First-principles data

crystal	symmetry	case	functional	result	measured
monoclinic PtMoO5	P21/c, no. 14	-	r2SCAN meta-GGA	D_calc 7.90 g/cm³; formation energy with respect to competing phases 55 meV per atom; cohesive energy E_c 5.02 eV per atom	-
Ni2B	Cmce	-	r2SCAN meta-GGA	D_calc 7.92 g/cm³; formation energy with respect to competing phases 60 meV per atom; cohesive energy E_c 5.39 eV per atom; DOS at E_F 0.26 per eV per atom	Ni2B (I4/mcm): density 8.03 g/cm³ (X-ray)
tetragonal PbW2O6	P4/mmm, no. 123	spin polarization neglected	r2SCAN meta-GGA	D_calc 9.36 g/cm³; cohesive energy E_c 6.02 eV per atom; DOS at E_F 0.259 per eV per atom	-
orthorhombic Y3Ge	Pnma, no. 62	-	r2SCAN meta-GGA	D_calc 4.95 g/cm³; cohesive energy E_c 4.65 eV per atom; DOS at E_F 0.408 per eV per atom	-
NaAgF2	R-3m	-	r2SCAN meta-GGA	D_calc 4.68 g/cm³; cohesive energy E_c 3.46 eV per atom	-
orthorhombic Zr5Ga2Sb2	Cmce, no. 64	-	r2SCAN meta-GGA	D_calc 7.15 g/cm³; formation energy with respect to competing phases 26 meV per atom; cohesive energy E_c 5.15 eV per atom; DOS at E_F 0.70 per eV per atom	-
tetragonal LaAl3N4	I-42m, no. 121	-	r2SCAN meta-GGA	D_calc 4.57 g/cm³; cohesive energy E_c 5.57 eV per atom	-
monoclinic Mg3MoN4	C2/m, no. 12	-	r2SCAN meta-GGA	D_calc 4.48 g/cm³; cohesive energy E_c 4.61 eV per atom	-
orthorhombic chromium(IV) oxide (CrO2)	Pbcn, no. 60	-	r2SCAN+U	D_calc 4.96 g/cm³; formation energy with respect to competing phases 35 meV per atom; DOS at E_F 0.21 per eV per atom	CrO2 (P42/mnm): density 4.9 g/cm³
monoclinic Y2CrO6	Pc, no. 7	-	r2SCAN meta-GGA	D_calc 4.63 g/cm³; cohesive energy E_c 6.21 eV per atom	-
orthorhombic Zr5O3	Cmc21, no. 36	-	r2SCAN meta-GGA	D_calc 6.90 g/cm³; formation energy with respect to competing phases 16 meV per atom; cohesive energy E_c 6.82 eV per atom; DOS at E_F 0.28 per eV per atom	-
BaOsO3	Pm-3m	-	r2SCAN meta-GGA	D_calc 9.55 g/cm³; formation energy with respect to competing phases 96 meV per atom; cohesive energy E_c 5.64 eV per atom; DOS at E_F 0.20 per eV per atom	-
triclinic (NO2)2Zr4(NO3)(PO4)2(OH)F10	P1, no. 1	-	r2SCAN meta-GGA	D_calc 2.45 g/cm³; formation energy with respect to competing phases 80 meV per atom; cohesive energy E_c 5.17 eV per atom	-
monoclinic ScW2N5	P21/c, no. 14	-	r2SCAN meta-GGA	D_calc 7.78 g/cm³; formation energy with respect to competing phases 49 meV per atom; cohesive energy E_c 6.34 eV per atom	-
orthorhombic sulphur (S)	I222, no. 23	-	rev-vdW-DF2	D_calc 2.00 g/cm³; formation energy with respect to competing phases 14 meV per atom	S (phase not stated): density 2.1 g/cm³ (293 K, higher of two allotrope values)
monoclinic TiTa2O7	P21/c, no. 14	-	r2SCAN+rVV10	D_calc 7.64 g/cm³; cohesive energy E_c 7.35 eV per atom	-